Simulation summary

crystal & system & method & remark & core-level Ti 2p binding-energy shift (relative to the same atom without the defect) [eV] \\
\hline
TiN(001)/m-HfO₂(010)/TiN(001) stack with 3.7 extra O atoms per nm² & Ti atom (bonded to 1 O at 1.95 Å, 4 N at 2.04 to 2.26 Å and 1 C at 2.08 Å; bonded to the added C; in the electrode's outer plane) at C on N's site (in the electrode's outer plane) in a stack & LAK ΔSCF on r2SCAN geometries & atoms' shifts narrowly missed their lab check; one small model of the interface & -0.09 \\